Computed values

crystal, system, method, remark, result
substrate-free single-layer h-BN, "one impact of a neutral 25 eV H atom, incident along the normal, on a line that passes 0.71 Å from B at the top and 0.73 Å from N at the top, slab at 0 K, at the moment of the greatest force on the projectile", RPBE on r²SCAN geometries, "not checked against measurements; one trajectory, not a mean", potential energy relative to the slab at rest and the projectile at infinity 10.60 eV
Ga on Hf's site near the interface of amorphous HfO2 on amorphous In3GaZn2O8, "0.7 Å into the amorphous HfO2 from interface 2, at a site bonded to 8 O", DFT-HSE06, one site in one model, "total spin moment in charge state 0 1 μ_B; nearest-neighbor distance of the Ga atom, to O, charge state 0 1.895 Å; IAO atomic charge of Ga for the defect in charge state 0 1.03 e; largest local magnetic moment by Hirshfeld analysis, on O, charge state 0 0.71 μ_B"